First-principles data

Task: estimate the r²SCAN result for Ba4SrAl6 (P-6m2).
Answer: C11 52.7 GPa, C12 9.7 GPa, C13 20.6 GPa, C33 58.8 GPa and C44 13.4 GPa

Q: What does r²SCAN give for Ca₃Ce₂TiAs₆ (calcium cerium titanium arsenide) (C2/m)?
A: The electric field gradient V_zz at Ti is -0.176 ×10²¹ V/m², the η of the EFG at Ti is 0.61, the magnitude of C_Q(Ti) is 1.05 MHz and the highest ν_NQR(Ti) is 0.216 MHz.

Q: What does r²SCAN give for NbPd₁₅Zn₄ intermetallic (P4/mmm)?
A: The worst-axis ρ_0λ is 32.4 ×10⁻¹⁶ Ω m².

Q: What does r2SCAN+U+rVV10 give for NaAgVBr6 (C2)?
A: The site-projected magnetic moment of Ag is -0.30 μB and the site-projected magnetic moment of V is 1.81 μB.